{"formula": "SrTiF6", "sg": "Fm-3m", "xc": "r2SCAN", "atomic volume [Å^3/atom]": 19.7}
{"formula": "AuH3K", "sg": "I4/mmm", "xc": "r2SCAN", "atomic volume [Å^3/atom]": 14.4}